tetragonal Mo1 Pd7 in #139, -2.25% biaxial strain in the (100) plane, other dimensions held | PET-MAD-S 1.6 (machine-learned potential) | ΔE vs. the undeformed cell: 20.18 meV atom⁻¹ | direction-averaged in-plane stress σip (positive for tension): -10.29 GPa
orthorhombic Br3 Cl1 K2 Pd1 in #38 | DD-r²SCANH | computed direct band gap: 4.372 eV | median photon energy of the optical transitions: 12.04 eV
tetragonal Ga1 Ni3 in #139 | DFT-PBEsol | elastic Debye temperature θD: 418.7 K
trigonal Al2 Pd1 Pt3 Y2 in #156 | vdW-DF2 | ΔHf: -1.19 eV/atom
tetragonal Co3 Nb2 in #139 | RPA@r²SCAN (remark: doubtful: a missing or small moment may come from starting with too little spin, or none) | ΔHf: 0.00 eV/atom
trigonal Al3 Ga5 Se7 Te1 in #156, -2.25% biaxial strain in the (0001) plane, other dimensions held | rev-vdW-DF2 | ΔE vs. the undeformed cell: 9.881 meV atom⁻¹ | direction-averaged in-plane stress σip (positive for tension): -2.761 GPa
triclinic Al2 As5 B1 Ga2 in #1, P1 order with 63% unlike pairs | MACE-MPA-0+D3(BJ) (machine-learned potential) | volume per atom: 20.9 Å³/atom
Cd4HgTe2Se3 in Cm, +3% biaxial strain in the (100) plane, other dimensions held | DFT-HSE06 | computed energy gap: 0.41 eV
rhombohedral Hg3 Se2 Te2 Zn1 in #160, on the lattice of Cd3ZnSe2Te2 | MN12-SX | computed energy gap: 0.00 eV
trigonal Mg5 Pb1 Se4 Te2 in #156 | PET-OMat-S (machine-learned potential) | volume per atom: 31.4 Å³/atom
tetragonal Al10 Co2 Nb1 Ta1 Ti2 in #139 | MACE-MPA-0 (machine-learned potential) (remark: doubtful: this method may have relaxed the cell to another structure than the given one) | isotropic shear modulus μ (Hill approximation): 55.14 GPa | isotropic Young's modulus in the Voigt–Reuss–Hill (VRH) scheme: 145.0 GPa | elastic stiffness c11: 262.9 GPa | elastic stiffness c12: 43.52 GPa | elastic stiffness c13: 87.02 GPa | elastic stiffness c33: 212.0 GPa
Ba3CaCo2O8 in P-3m1 | DFT-HSE06 (remark: not the ground state) | net magnetic moment μ: 0.71 Bohr magnetons per atom
Zr3Ti3CoSeS in P-6 | MACE-MPA-0 (machine-learned potential) | volume per atom: 16.8 Å³/atom
Mo3B4 in Immm, on the lattice of Cr3B4 | HISS+SOC | DOS within ~0.2 eV of EF: 0.244 states/eV per atom
orthorhombic Al1 N1 Zr3 in #63, +1.6% biaxial strain in the (010) plane, other dimensions held | DFT-r2SCAN | average nearest-neighbor distance: 2.418 Å | smallest first-neighbour distance of nitrogen: 2.280 Å | longest center-to-vertex distance in the N coordination polyhedron: 2.340 Å
trigonal Hf1 S3 Te1 V1 in #156 | PET-OMat-S (machine-learned potential) (remark: doubtful: it includes the strain energy of another functional's geometry) | ΔHf: -1.08 eV/atom